Computed values

oxygen on Ti(0001) at -3% strain by r2SCAN (VASP, free layers: 2, k points: 12, layers: 4) => oxygen adsorption energy (θ = 1/4 ML) -6.31 eV, adsorption energy E_ads of the O added between 1/4 and 1/2 ML -5.84 eV, differential Ead of O (θ from 1/2 to 1 ML) -4.96 eV, ΔWF at 1/4 ML coverage -0.29 eV, ω⊥ of adsorbed O at θ = 1/4 ML 479 1/cm